Computed values

| Compound | Symmetry | Theory | Theoretical band gap [eV] |
|---|---|---|---|
| LaRhPt3B | P6/mmm | DFT (r2SCAN) | 0.00 |